a-InGaZnO4 at a low density of 5.53 g/cm³, O atom (bonded to 2 Ga and 1 Zn; 2.42 Å from the defect) at an O vacancy (charge +2; the missing O was bonded to 2 Ga and 2 Zn; nearest metals Zn at 2.1 Å, Ga at 2.3 Å, Ga at 2.4 Å, Zn at 2.4 Å and Ga at 2.9 Å); DFT (r2SCAN) (remark: such values missed their lab check; a learned potential made the glass); quadrupole coupling C_Q of ¹⁷O 5.01 MHz; field-gradient asymmetry η 0.32